CdInPTe (R3m) was studied in r2SCAN, where its density equals 5.336 g/cm³, its mean distance to the nearest neighbour equals 2.620 Å, its lattice constant a equals 4.344 Å, its lattice constant c equals 22.04 Å and its mean distance from the Te site to its 4 nearest neighbours equals 2.813 Å.
tetragonal Ca4BiTeSBr (I-4m2, tetragonal) was studied in r2SCAN, where its density equals 4.238 g/cm³, its mean distance to the nearest neighbour equals 2.993 Å, its lattice constant a equals 6.197 Å, its lattice constant c equals 12.42 Å, its mean distance from Te to its 6 nearest neighbours equals 3.183 Å and its mean distance from S to its 6 nearest neighbours equals 3.020 Å.
Within r2SCAN, orthorhombic BeZn2Te3 (Imm2, orthorhombic) is found to have a density of 5.464 g/cm³, a mean distance to the nearest neighbour of 2.518 Å, a lattice constant a of 4.210 Å, a lattice constant b of 12.62 Å, a lattice constant c of 5.976 Å and a mean distance from the Te site to its 4 nearest neighbours of 2.583 Å.
Within r2SCAN, orthorhombic Pt3HgO6 (Cmmm, orthorhombic) is found to have a density of 12.27 g/cm³, a mean distance to the nearest neighbour of 2.038 Å, a lattice constant a of 7.283 Å, a lattice constant b of 10.36 Å, a lattice constant c of 3.165 Å and a mean distance from the Hg site to its 8 nearest neighbours of 2.459 Å. In experiments on Pt3HgO6 (phase not stated), the density is 12.33 g/cm³ (pycnometry).
Within r2SCAN, orthorhombic LaMg (Imma, orthorhombic) is found to have a density of 4.396 g/cm³, a mean distance to the nearest neighbour of 3.221 Å, a lattice constant a of 3.881 Å, a lattice constant b of 5.667 Å, a lattice constant c of 11.21 Å and a mean distance from the Mg site to its 2 nearest neighbours of 2.990 Å.
Within r2SCAN, Ru2Ga3 (I4/mmm) is found to have a density of 9.913 g/cm³, a mean distance to the nearest neighbour of 2.576 Å, a lattice constant a of 3.110 Å, a lattice constant c of 14.24 Å and a mean distance from the Ga site to its 14 nearest neighbours of 2.793 Å.
Cd4Zn4S5Se3 (R3m) was studied in r2SCAN, where its density equals 4.878 g/cm³, its mean distance to the nearest neighbour equals 2.433 Å, its lattice constant a equals 4.032 Å, its lattice constant c equals 80.39 Å and its mean distance from the Cd site to its 4 nearest neighbours equals 2.561 Å.
Within r2SCAN, tetragonal AgCuZnSnTe4 (I-4, tetragonal) is found to have a density of 5.920 g/cm³, a mean distance to the nearest neighbour of 2.636 Å, a lattice constant a of 6.235 Å, a lattice constant c of 12.49 Å and a mean distance from the Sn site to its 4 nearest neighbours of 2.812 Å.
Within r2SCAN, tetragonal LiFeF4 (I-4, tetragonal) is found to have a density of 1.554 g/cm³, a mean distance to the nearest neighbour of 1.820 Å, a lattice constant a of 5.930 Å, a lattice constant c of 8.435 Å and a mean distance from the F site to its 2 nearest neighbours of 1.832 Å.
Na2Al2OSe3 (C2) was studied in r2SCAN, where its density equals 3.326 g/cm³, its mean distance to the nearest neighbour equals 2.183 Å, its lattice constant a equals 10.36 Å, its lattice constant b equals 6.388 Å, its lattice constant c equals 6.086 Å and its β of the conventional cell equals 119.0 °.
hexagonal BaHOCl (P63mc, hexagonal) was studied in r2SCAN, where its density equals 3.574 g/cm³, its mean distance to the nearest neighbour equals 1.898 Å, its lattice constant a equals 4.450 Å, its lattice constant c equals 10.28 Å and its mean distance from the Cl site to its 13 nearest neighbours equals 3.360 Å.
Within r2SCAN, cubic LiScPtSi (F-43m, cubic) (-1% biaxial strain in the (001) plane) is found to have a density of 7.811 g/cm³, a mean distance to the nearest neighbour of 2.668 Å, a shortest distance from Si to its first shell of neighbours of 2.668 Å, a longest distance from Si to its first shell of neighbours of 2.668 Å and a strain normal to the (001) plane of 1.123 %.